{"compound": "IrSb₂O₅", "space_group": "Cc", "method": "r2SCAN+rVV10", "formation energy [eV atom⁻¹]": -1.27}
{"compound": "titanium iron cobalt silicide Ti₂FeCoSi", "space_group": "Imm2", "method": "r²SCAN", "formation energy [eV atom⁻¹]": -0.37}
{"compound": "cadmium zinc oxide Cd₂Zn₃O₅", "space_group": "P2₁", "method": "r²SCAN", "formation energy [eV atom⁻¹]": -1.45}
{"compound": "Na₂Fe₂Al₂Mo₃O₁₆", "space_group": "R3m", "method": "r2SCAN+U", "formation energy [eV atom⁻¹]": -2.15}
{"compound": "barium ruthenium oxide Ba₃RuO₅", "space_group": "Pnnm", "system": "spin polarisation off", "method": "r²SCAN", "formation energy [eV atom⁻¹]": -2.38}
{"compound": "aluminum tin antimonide AlSn₃Sb₃", "space_group": "P3m1", "method": "r2SCAN+rVV10", "formation energy [eV atom⁻¹]": -0.06}
{"compound": "lithium yttrium iron sulfide Li₂Y₂FeS₅", "space_group": "C2/m", "method": "r²SCAN", "formation energy [eV atom⁻¹]": -1.75}
{"compound": "molybdenum manganese carbide Mo₃Mn₂C", "space_group": "P4₁32", "method": "r²SCAN", "formation energy [eV atom⁻¹]": -0.03}
{"compound": "manganese gallium hydride Mn₃GaH", "space_group": "P4mm", "method": "r²SCAN", "formation energy [eV atom⁻¹]": -0.17}
{"compound": "Hf3O4H4", "space_group": "Pmmn", "method": "r²SCAN", "formation energy [eV atom⁻¹]": -2.16}
{"compound": "hafnium nitride Hf₃N₄", "space_group": "Cmcm", "method": "r²SCAN", "formation energy [eV atom⁻¹]": -1.85}
{"compound": "yttrium manganese oxide Y₃MnO₆", "space_group": "C2/m", "method": "r2SCAN+U", "formation energy [eV atom⁻¹]": -3.41}
{"compound": "LaMnFeCrN₄", "space_group": "Pmm2", "method": "r²SCAN", "formation energy [eV atom⁻¹]": -0.75}
{"compound": "tantalum molybdenum nitride TaMo₂N₅", "space_group": "Pca2₁", "method": "r²SCAN", "formation energy [eV atom⁻¹]": -0.63}
{"compound": "gallium tantalum oxide Ga₂TaO₅", "space_group": "P-1", "method": "r²SCAN", "formation energy [eV atom⁻¹]": -2.42}
{"compound": "In5Si2", "space_group": "P-3m1", "method": "r²SCAN", "formation energy [eV atom⁻¹]": 0.07}
{"compound": "monazite-type CaSeO₄", "method": "r²SCAN", "formation energy [eV atom⁻¹]": -1.47, "measured": "CaSeO4 (phase not stated): formation enthalpy = -1.9211 eV/atom (powder, 298 K, solution calorimetry)"}
{"compound": "V₃CrNi₈ intermetallic", "space_group": "Fmmm", "method": "PBEsol", "formation energy [eV atom⁻¹]": -0.22}
{"compound": "bismuth scandium telluride BiScTe₃", "space_group": "Pnma", "method": "r2SCAN+rVV10", "formation energy [eV atom⁻¹]": -0.82}
{"compound": "sodium cadmium sulfide Na₂Cd₃S₆", "space_group": "P-4m2", "method": "r2SCAN+rVV10", "formation energy [eV atom⁻¹]": -0.68}
{"compound": "LaGaAl intermetallic", "space_group": "P6₃/mmc", "method": "r²SCAN", "formation energy [eV atom⁻¹]": -0.69}
{"compound": "Na2PtZrO5", "space_group": "Pnma", "method": "r²SCAN", "formation energy [eV atom⁻¹]": -2.00}
{"compound": "La₂Fe₃Sn₅ intermetallic", "space_group": "I-42m", "method": "r²SCAN", "formation energy [eV atom⁻¹]": -0.19}
{"compound": "Mn₁₃Pd₇Ga intermetallic", "space_group": "C2", "method": "r²SCAN", "formation energy [eV atom⁻¹]": -0.38}